First-principles data

## InGaSSe (R3m), sheet, 1 layer
PBE+D3(BJ) results
electron affinity: 4.50 eV

## ordered Zr0.5Ti0.5O2 (100) (C2/m), 10.3 Å thick
PBEsol results
electron affinity: 3.95 eV

## α-lead(IV) oxide (100), 7.6 Å thick
r2SCAN results
electron affinity: 7.30 eV

## ordered In0.5Ga0.5Se (Pm), 2D slab, 2 monolayers
HSE06@PBE results
electron affinity: 4.13 eV

## InAlSb2 (I-42d), (110) surface, 9.0 Å film
PW91 results
electron affinity: 3.97 eV

## Si3N4, (0001) film, about 7 Å thick
HSE06@PBE results
electron affinity: 3.34 eV

## ordered Sn0.25Si0.75 (010) (Fmm2), hydrogen-terminated film, 9.6 Å thick
rSCAN results
electron affinity: 3.75 eV

## Al2As3Ga (100) (Imm2), 4.0 Å thick
PBEsol results
electron affinity: 3.78 eV

## Mg2S3Sn (010) (Immm), 11.0 Å thick
HSE06 results
electron affinity: 2.38 eV

## GaInAsBi (P3m1), (11-20) surface, 4.3 Å film
PBEsol results
electron affinity: 3.39 eV

## boron nitride (Fmm2), 2D slab, 4 monolayers
PBE results
electron affinity: 1.97 eV
experiment: BN (cubic, F-43m): electron affinity -0.3 eV

## AlAs2Ga2N (100) (I-4m2), 3.7 Å thick
PBEsol results
electron affinity: 4.41 eV

## ordered MgS0.6Se0.4 (11-20) (R3m), 4.1 Å thick
HSE06 results
electron affinity: 2.98 eV

## zincblende mercuric selenide (110), 6.5 Å thick
PBEsol results
electron affinity: 4.61 eV

## Al2As2GaP (010) (Cm), 4.0 Å thick
PBE results
electron affinity: 3.68 eV

## GeSSe (P3m1), 2D slab, 1-layer-thick film
TPSS results
remark: doubtful
electron affinity: 5.86 eV

## BiIr2NbS8 (Pmn21), 2D slab, 1-layer-thick film
r²SCAN+D3(BJ) results
remark: doubtful
electron affinity: 5.67 eV

## ordered In0.5Ga0.25Al0.25As (010) (Cm), 8.4 Å thick
PBE results
electron affinity: 3.96 eV

## beta-NaFeO2-type magnesium silicon nitride (010), 16.2 Å thick
SCAN results
electron affinity: 2.27 eV

## Pb2SO, sheet
PBEsol results
electron affinity: 3.03 eV

## CuPt-ordered InGaAs2 (R3m), (11-20) surface, 8.3 Å film
PBE+D3(BJ) results
electron affinity: 3.89 eV

## MoSeTe, 2D slab
HSE06@PBE results
remark: doubtful
electron affinity: 3.51 eV

## alpha-quartz silicon dioxide (0001), 5.5 Å thick
PBEsol+D3(BJ) results
electron affinity: 4.86 eV
experiment: SiO2 (phase not stated): electron affinity 0.9 eV

## InCu3O2 (R-3m), (0001) surface, 6.5 Å film
PBE+U+D3(BJ) results
electron affinity: 3.48 eV

## titanium(IV) sulfide (P63/mmc), 2D slab, 1-layer-thick film
rVV10 results
electron affinity: 6.09 eV

## ordered HgSe0.5Te0.5 (11-20) (R3m), 6.9 Å thick
HSE03 results
electron affinity: 4.28 eV

## t-zirconium oxide (100), 5.4 Å thick
r2SCAN results
electron affinity: 1.89 eV
experiment: ZrO2 (phase not stated): electron affinity 2.4 eV

## Cd2SeTe (R3m), (11-20) surface, 8.9 Å film
PBEsol results
electron affinity: 4.15 eV

## Bi2Te3 (R-3m), sheet, 1 layer
HSE06 results
electron affinity: 4.25 eV
experiment: Bi2Te3 (R-3m): electron affinity 5.2 eV

## Sb4Se3Te3, sheet
HSEsol results
remark: doubtful
electron affinity: 4.41 eV

## ordered In0.4Ga0.2Al0.4As (010) (Cm), 6.2 Å thick
HSE06@PBE results
electron affinity: 4.58 eV

## N2SZr2 (11-20) (P63/mmc), 7.1 Å thick
r2SCAN results
electron affinity: 3.86 eV